Calculated properties

rMS-RPBEl gives Al$_{2}$In$_{2}$NSb$_{3}$ (Pmm2, No. 25) a V/N of 26.1 Å^3/atom.
PET-OMat-S+D3(BJ) (machine-learned potential) gives Na4BaSb2 (R-3m) a lowest zone-centre optic mode frequency (negative when imaginary) of 56.84 cm⁻¹.